{"compound": "CoVSi (001) surface", "space_group": "Pnma", "system": "6.8 Å thick", "method": "PET-OMat-S (machine-learned potential)", "E_surf [J m-2]": 2.80}
{"compound": "Au2GeSb", "space_group": "R-3m", "method": "HISS", "calculated band gap Eg [eV]": 0.00}
{"compound": "Al5Ni2Ti", "system": "slab model of the (100) surface, ≈8-Å-thick layer with the outermost Al substituted by Ru, indices in the ordered crystal's lattice basis", "method": "HSE06", "E_vac − EF [eV]": 4.55}
{"compound": "Al6GaSb7", "space_group": "R3m", "system": "V_Sb (q = 0) (site 2 of 7), vs. pure elements, 42 atoms/cell", "method": "r²SCAN", "ΔEf [eV]": 3.95}
{"compound": "yttrium hexaboride (YB6)", "space_group": "Pm-3m", "system": "Mg_Y, 1 in every 8 substituted", "method": "LDA", "remark": "doubtful: it includes the strain energy of another functional's geometry", "substitution energy E_sub [eV]": 3.19}
{"compound": "IrSiTe", "space_group": "P21/c", "method": "GGA-PBEsol", "volume [Å³ per atom]": 19.0}
{"compound": "Al3In4AsSb6", "space_group": "P1", "system": "V_Sb (q = 0) (site 2 of 6), supercell of 28 atoms", "method": "r2SCAN+D4", "calculated energy gap between occupied and unoccupied states [eV]": 0.000}
{"compound": "Al2AsSb", "space_group": "Pmc21", "system": "(010) surface, 21.7 Å film", "method": "r²SCAN", "calculated band gap Eg [eV]": 1.05}